Simulation summary

K2HgSn in Cmcm | DFT-HSE06 | calculated E_gap: 0.26 eV